First-principles data

At the r2SCAN+rVV10 level, FMoP (space group P$\bar{6}$m2) shows a mean density of states in a window of roughly ±0.2 eV centred on E$_F$ of 0.806 states/eV per atom and a DOS spin polarization near E$_F$ of 41.25 %.

According to r2SCAN+D3(BJ)-ATM, B2 MgLa (space group Pm-3m) (-2% biaxial strain in the (001) plane) has a mean density of states in a window of roughly ±0.2 eV centred on E$_F$ of 0.981 states/eV per atom, an average v$_F$ of 3.777 10⁵ m/s, a ΔE vs. the undeformed cell of 3.468 meV atom⁻¹ and an average in-plane stress (tensile positive) of -0.898 GPa.

At the TPSS level, N$_3$Ta$_2$Ti (space group P$\bar{6}$) shows a mean density of states in a window of roughly ±0.2 eV centred on E$_F$ of 0.241 states/eV per atom.

At the DFT-PBE level, ordered W$_{0.2}$Mo$_{0.8}$ (space group I4/m) (+0.5% biaxial strain in the (100) plane) shows a mean density of states in a window of roughly ±0.2 eV centred on E$_F$ of 0.567 states/eV per atom.

At the optB88-vdW level, INbSb (space group P$\bar{6}$m2) shows a mean density of states in a window of roughly ±0.2 eV centred on E$_F$ of 0.618 states/eV per atom.

According to TPSS, AuBrClIn (space group Amm2) (on the lattice of AgInClBr) (remark: doubtful) has a mean density of states in a window of roughly ±0.2 eV centred on E$_F$ of 0.203 states/eV per atom.

At the DFT (LDA) level, ClCs$_2$PTi (space group P$\bar{6}$m2) shows a mean density of states in a window of roughly ±0.2 eV centred on E$_F$ of 0.607 states/eV per atom, a DOS spin polarization near E$_F$ of 72.21 % and a largest atomic spin magnetic moment of 1.040 μ_B.

According to revPBE, CuGeSb2Te5 (space group P3m1) has a mean density of states in a window of roughly ±0.2 eV centred on E$_F$ of 0.462 states/eV per atom.